Simulation summary

W_{Te}^× (site 3 of 3) in WMo3Se5Te3 (Pm) (24-atom cell) was studied in PBEsol+SOC (remark: doubtful: the moment doesn't fit the electron count, so bands are partly filled on this k-mesh), where its net spin moment of the cell equals 1.432 μB, its largest spin moment on one atom equals 0.603 μB and its largest orbital moment on one atom, in size equals 0.070 μB.
Within DD-r²SCANH, V_{S}^× (site 2 of 3) in Na5InS4 (P21/m) (40-atom cell) is found to have a computed widest gap near the Fermi level of 3.421 eV and a computed gap between filled and empty levels of 3.421 eV.
FrNa2Bi (Pmmn) was studied in DFT (PBEsol), where its formation energy equals -0.36 eV/atom.
V_{Y}^× in CaLa9Y2 (P4/mmm) (24-atom cell, from the pure elements) was studied in r²SCAN+SOC (remark: doubtful: it includes the strain energy of another functional's geometry), where its formation energy equals 1.25 eV.
Cd_{V} in V2NbMoS8 (Imm2) (1 in 4) was studied in HSE06+D3(BJ) (remark: doubtful: it includes the strain energy of another functional's geometry), where its substitution energy equals 4.59 eV.
Sn2MgO3 (Pmn21) was studied in DFT (PBEsol), where its volume equals 18.5 Å³/atom.
Within HSE03, CuZnBi (Cmcm) is found to have a computed band gap of 0.00 eV.
VIn2Ga2 (Fmmm) was studied in MACE-MPA-0 (machine-learned potential), where its formation energy equals 0.01 eV/atom.
Ti4Ru3 (R-3) was studied in HSE06 hybrid DFT (remark: doubtful: the average over energy may be far from the value at the Fermi level itself, and can even change the other way), where its density of states within about 0.4 eV of the Fermi level equals 0.543 states/eV per atom.
Within HSE06 hybrid DFT, a (110)-oriented surface of Mn2FePtNi2 (P4mm) (5.8 Å film) is found to have a computed band gap of 0.00 eV.
Within DFT (PBEsol), a (010)-oriented surface of SnBiSe3 (P21/m) (4.0 Å film) is found to have a surface energy of 0.32 J/m2.
Pt6AuCu5 (Immm) was studied in r²SCAN+SOC, where its density of states within about 0.4 eV of the Fermi level equals 0.928 states/eV per atom.
Within optB88-vdW, the (110) surface of LaYGa2 (P4/mmm) (20.5 Å film) is found to have a work function of 3.44 eV.
BaRu2Sb2 (Fmmm) was studied in r2SCAN meta-GGA, where its volume equals 24.6 Å³/atom.
Ta substituting for Ti in A15 Ti3Ir (Pm-3n) (1 in 24) was studied in HSE06 hybrid DFT (remark: doubtful: the cells may differ in a second way, such as a distortion that only some of them made, so their differences needn't come from the stated change), where its density of states within about 0.4 eV of the Fermi level equals 0.777 states/eV per atom.
Within PET-MAD-S 1.6 (machine-learned potential), Al_{Ge} (site 2 of 9) in Ge9Si5 (Cm) (1 in 27) is found to have a substitution energy of 0.11 eV.
Within SG4, a (0001)-oriented surface of Ca2RuZn6 (P-3m1) (11.6 Å film) is found to have a work function of 3.71 eV.
Within r2SCAN meta-GGA, Cu_{Ni}^× in ScNi4Cu (F-43m) (24-atom cell, from the pure elements) is found to have a formation energy of 0.10 eV.
Ge_{Te} in Bi2O2Te (I4/mmm) (1 in 5) was studied in HSE06 hybrid DFT, where its lattice constant c equals 13.24 Å, its mean distance from the doped site to its 22 nearest neighbours equals 3.807 Å and its change in volume per atom equals 4.833 %.
pyrochlore Gd2Ir2O7 was studied in HSE06 hybrid DFT, where its density of states within about 0.4 eV of the Fermi level equals 0.132 states/eV per atom, its spin polarisation near the Fermi level equals -97.88 % and its largest spin moment on one atom equals 6.917 μB.
Within DFT-LDA, SrRuAlO6 (P312) is found to have a density of states within about 0.2 eV of the Fermi level of 0.529 states/eV per atom, a spin polarisation near the Fermi level of 11.36 % and a largest spin moment on one atom of 0.258 μB.
Pt2Pd8Sn (C2/m) was studied in r2SCAN meta-GGA, where its formation energy equals -0.22 eV/atom.
Within HLE16, Cd_{Tl} in CsTlCl2 (R3m) (14.3% Cd) is found to have a net spin moment of the cell of 0.991 μB and a largest spin moment on one atom of 0.421 μB.
A (0001)-oriented surface of MnAu3 (P63/mmc) (11.7 Å film) was studied in r2SCAN meta-GGA (remark: not the ground state), where its surface energy equals 0.96 J/m2.